Q: What does r²SCAN give for TaIr2RuSi2 [I4mm]?
A: The ΘD (elastic) is 421.6 K.

Task: estimate the PET-MAD-S 1.6 (machine-learned potential) result for the Sc3Te4 (001) surface [C2/m] (slab thickness = 18.8 Å).
Answer: surface energy γ 0.96 J/m2

Q: What does GGA-PBEsol give for the Ni3Ge2 (10-11) surface [R-3m] (slab thickness = 8.3 Å)?
A: The near-Fermi-level density of states (DOS, window half-width ≈ 0.2 eV) is 0.657 states/eV per atom.

Q: What does r²SCAN give for the (001) surface of NbAu2 [Cmcm] (4.8 Å film)?
A: The near-Fermi-level density of states (DOS, window half-width ≈ 0.2 eV) is 0.386 states/eV per atom.

Task: estimate the AM05 result for Ba2PbBr3I3 [P-62m].
Answer: conduction-band effective mass 0.67 m_0

Task: estimate the GGA-PBEsol result for the (0001) surface of Hf6In2N [P-3m1] (10.2 Å film).
Answer: near-Fermi-level density of states (DOS, window half-width ≈ 0.2 eV) 1.283 states/eV per atom

Q: What does rMS-RPBEl give for the (11-20) surface of RaAs2O6 [P-31m] (9.9 Å film) (remark: doubtful: it includes the strain energy of another functional's geometry)?
A: The surface energy γ is 0.39 J/m2.

Task: estimate the optB86b-vdW result for a neutral Sn_i center in GeSi3C3Sn [P1] (supercell size: 32 atoms).
Answer: near-Fermi-level density of states (DOS, window half-width ≈ 0.4 eV) 0.150 states/eV per atom